a mean-field microkinetic model on RPBE//rev-vdW-DF2 (worse than guessing on published processes) run on thermal ALD of Rh on Rh(111) from Rh(acac)(CO)2, then NH3, doses: 10 Pa for 2 s then 100 Pa for 10 s, with 5 s purges, acac: acetylacetonate (remark: this model missed its lab check; the model has no sink for the precursor's carbon, so any that stays limits growth; saturation is unsure, as dense layers rebuild the surface; no growth of Rh, with solid C favoured; that may be false, as this functional puts deposition too far uphill; not yet steady) finished: net Rh growth per cycle (100 °C) = 0.00 atoms/nm²
rev-vdW-DF2 run on N(CH3)2 adsorbed on Mo(111), in-plane cell area 1.2 nm² finished: work function (5.8 per nm²) = 3.00 eV, mean Bader charge per adsorbate (5.8 per nm²) = -0.52 e
r2SCAN run on Ge (space group Fd-3m), (111)[11-2] shear with a fixed superimposed hydrostatic pressure of 4 GPa, other stresses relaxed to their hydrostatic values, stress and strain in excess of the hydrostatic preload finished: volume change (at 21% shear strain) = -1.0 %, volume change (at 24.5% shear strain) = -1.4 %, volume change (at 28% shear strain) = -1.9 %, volume change (at 31.5% shear strain) = -2.5 %, volume change (at 35% shear strain) = -3.3 %
r2SCAN+rVV10 run on t-ZrO2:Lu (P42/nmc) with 6.25% Lu on the cation sublattice and 1.56% charge-compensating V_O on the O sublattice, coherent with the (001) plane of the polar phase at -2% biaxial strain, in its own most stable orientation, one SQS supercell (Zr30Lu2O63) (remark: not checked against measurements) finished: calculated band gap (counting any defect levels) = 4.32 eV
HSE06-D3(BJ)//r2SCAN+rVV10 run on Si(111) with a full layer of Cl, one on each top Si atom, etch step (*Si)2SiCl2 + F(g) → (*Si)SiCl2F + *Si• (F• breaking the Si-Si back bond; once the site has reacted with 1 Cl2), surface area of 1.15 nm² per cell (remark: not checked against measurements; an adsorbed atom starts beneath the surface; includes the strain of a crowded layer) finished: adsorption energy before reaction (negative if bound) = -0.25 eV
PBEsol ΔSCF on r2SCAN+rVV10 geometries run on aminated monoclinic HfO2(001), with 3.8 bridging NH2 and 3.8 bridging OH per nm², surface N atom (bonded to 3 H and Hf; donating an H bond to O; 0.9 Å above the adsorbate-free surface's top heavy atom) beside reacted acetylacetone (enol) (split into C5H7O2 (on Hf) and H (on N)), coverage 0.95 per nm² (remark: its lab check passed, but had no case like this; the surface is metastable, as it has a lower form; other products may be lower) finished: core-level N 1s binding energy (from the vacuum level of the adsorbate-free surface, calibrated to one measured line) = 404.88 eV
r2SCAN+rVV10 run on TiO2 in the rutile structure with 2 N in place of O and 1 vacant O site for every 16 formula units, minimum-energy configuration among those examined, no residual stress, sp. gr. Cm (remark: not checked against measurements) finished: mean bond length of Ti = 1.947 Å, shortest bond of Ti = 1.743 Å, effective coordination number of Ti = 5.7, largest displacement of Ti from its ideal site = 0.36 Å, largest displacement of O from its ideal site = 0.13 Å, largest displacement of N from its ideal site = 0.12 Å
scalar-relativistic r2SCAN run on free pair of neutral antimony atoms, lowest state found, E(AB) − E(A) − E(B) (remark: not checked against measurements) finished: interaction energy (2.4 Å apart) = -2.691 eV
HSE06 run on 4H-SiC, Cu replacing Si, 4H polytype, charge -1, spin 1, on the hexagonal site of Si, about C3v symmetry, nucleus: Si with 4 C at 1.84 to 1.90 Å, 3.14 Å from the atom with the most spin, mean of 3 alike (remark: not fully relaxed; the isotropic part lacks core polarization) finished: isotropic ²⁹Si hyperfine coupling a = 9.31 MHz, axial ²⁹Si hyperfine coupling b (A∥ = a + 2b) = 0.22 MHz
HSE06 ΔSCF on r2SCAN+rVV10 geometries run on α-cristobalite SiO2(101) with 4.9 single silanols per nm², C atom (in C2H9N2Si; bonded to 3 H and Si; one of 2 alike) of the adsorbed product of the step O-SiMe2(NMe2)* + N2H4 → O-SiMe2(NHNH2)* + HNMe2 (earlier: SiMe2(NMe2)2 binds at O-H and loses NMe2 as HNMe2), coverage 0.61 per nm² (remark: its lab check passed, but had no case like this; the product may have lower forms) finished: core-level C 1s binding energy (from the vacuum level of the adsorbate-free surface, calibrated to one measured line) = 290.10 eV
HSE06 on r2SCAN geometries run on non-crystalline InGaZnO4, O atom (bonded to 1 In, 1 Ga and 2 Zn; 3.16 Å from the defect) at an O vacancy holding one H (charge -1; as H on metal; the missing O was bonded to 1 Ga and 2 Zn; nearest metals Ga at 1.8 Å, Zn at 2.1 Å, In at 2.5 Å, Zn at 3.0 Å and Zn at 3.4 Å) (remark: such values missed their lab check; a learned potential made the glass; metals trap two of the electrons, and in HSE06 such forms are almost never as stable as charge +1; includes a lasting rearrangement of the glass; the sign means little, as η is near 1) finished: quadrupole coupling C_Q of ¹⁷O = -2.98 MHz
r2SCAN+rVV10 with PBEsol's Born charges and ε∞ run on perovskite-type CaTiO3 with 1 Mg on the Ti sublattice and 1 vacancy on the O sublattice per 8 formula units, stress-free P1 cell, most stable ordering found, pseudocubic frame with a ≤ b ≤ c, single-domain state at 0 K, strain held fixed (remark: this method missed its lab check; the cell is polar, so this may be a frozen ferroelectric's response; r2SCAN+rVV10 overestimates undoped CaTiO3's permittivity) finished: lowest principal static permittivity = 104, middle principal static permittivity = 115, highest principal static permittivity = 145